According to DFT-r2SCAN, Sn₈AuPd (C222) (remark: doubtful) has a density of states within about 0.2 eV of the Fermi level of 0.401 states/eV per atom.
At the DFT-PBEsol level, Cd2LaTaN4 (I-4m2) (at 3 GPa) shows a density of states within about 0.2 eV of the Fermi level of 0.069 states/eV per atom.
At the RPBE level, NiZnPCl (I4̄m2) shows a density of states within about 0.2 eV of the Fermi level of 0.574 states/eV per atom.
According to DFT (LDA), SbNbS₄ (P6̄m2) (ε_biax = +1% in the (0001) plane) has a density of states within about 0.2 eV of the Fermi level of 0.651 states/eV per atom, an energy relative to the unstrained cell of 2.101 meV/atom and a mean in-plane stress, positive in tension of 1.742 GPa.
According to DFT-r2SCAN, W2CrAlN2 (P4mm) has a density of states within about 0.2 eV of the Fermi level of 0.553 states/eV per atom.
According to DFT-PBE, CoMnLi₂As₂ (P4̄m2) (remark: doubtful) has a density of states within about 0.2 eV of the Fermi level of 0.599 states/eV per atom, a spin polarisation near the Fermi level of -10.75 % and a largest spin moment on one atom of 2.385 μB.
According to r²SCAN+rVV10, PbSnSbBi (R3m) (P = 0.5 GPa) has a density of states within about 0.2 eV of the Fermi level of 0.505 states/eV per atom and a mean Fermi velocity of 7.102 10⁵ m/s.
According to AM05, SnTaSr₂O₆ (P4/mmm) has a density of states within about 0.2 eV of the Fermi level of 0.385 states/eV per atom.
At the DFT-PBE level, a sheet of MoCrO₆ shows a density of states within about 0.2 eV of the Fermi level of 0.148 states/eV per atom.
According to DFT (LDA), HgAg₂Sr (Cmcm) ([001] axis strained uniaxially by +1.2%) has a density of states within about 0.2 eV of the Fermi level of 0.404 states/eV per atom.
At the vdW-DF2 level, Cu₄Nb₂TiTa (P4mm) (P = 4 GPa) shows a density of states within about 0.2 eV of the Fermi level of 0.959 states/eV per atom.
At the WC level, PtPdTe₂ (Pmmm) ([001] axis strained uniaxially by +3%) shows a density of states within about 0.2 eV of the Fermi level of 0.246 states/eV per atom and a mean Fermi velocity of 4.514 10⁵ m/s.
According to DFT-PBEsol, A15 Mo3Os (Pm-3n) (-1.2% biaxial strain in the (001) plane) has a density of states within about 0.2 eV of the Fermi level of 0.987 states/eV per atom, an energy relative to the unstrained cell of 8.462 meV/atom and a mean in-plane stress, positive in tension of -7.638 GPa.
At the DFT-r2SCAN level, NbZrC₂ (Pmmn) shows a density of states within about 0.2 eV of the Fermi level of 0.303 states/eV per atom.
According to DFT-PBE, Bi₂Cu₃Ag₃ (Pmm2) has a density of states within about 0.2 eV of the Fermi level of 0.400 states/eV per atom.
According to DFT (LDA), PdAu₅ (R32) has a density of states within about 0.2 eV of the Fermi level of 0.315 states/eV per atom.
At the DFT-PBE level, NbRuO₄ (Cmmm) shows a density of states within about 0.2 eV of the Fermi level of 0.570 states/eV per atom, a spin polarisation near the Fermi level of -44.71 % and a largest spin moment on one atom of 0.802 μB.
According to BLYP, NbTaHf₂C₄ (C2/m) (ε_biax = -1.5% in the (001) plane) has a density of states within about 0.2 eV of the Fermi level of 0.293 states/eV per atom.
According to DFT-r2SCAN, Al₅Ti₃ (Pmmm) (+2% uniaxial deformation along [100], cell otherwise fixed) has a density of states within about 0.2 eV of the Fermi level of 0.545 states/eV per atom.
At the DFT-PBE level, CdAu₂Rh₄Li (Pmmm) shows a density of states within about 0.2 eV of the Fermi level of 1.431 states/eV per atom.
According to DFT-PBE, Zn₂CuAg (P4/mmm) ([110] axis strained uniaxially by +4.5%) has a density of states within about 0.2 eV of the Fermi level of 0.254 states/eV per atom, a mean Fermi velocity of 12.65 10⁵ m/s, an energy relative to the unstrained cell of 5.670 meV/atom and a uniaxial stress, positive in tension of 3.046 GPa.
According to DFT (LDA), ReHfS₂Se₂ (P6̄m2) (ε_biax = -2.4% in the (0001) plane) has a density of states within about 0.2 eV of the Fermi level of 0.552 states/eV per atom.
According to SCAN, Ni₃Co₃FeMn (P4̄m2) (ε_biax = +3.6% in the (001) plane) has a density of states within about 0.2 eV of the Fermi level of 0.671 states/eV per atom, a spin polarisation near the Fermi level of -56.49 % and a largest spin moment on one atom of 3.511 μB.
According to DFT-PBE, CaB₂CrO₆ (R3̄) has a density of states within about 0.2 eV of the Fermi level of 0.457 states/eV per atom, a spin polarisation near the Fermi level of 100 % and a largest spin moment on one atom of 2.071 μB.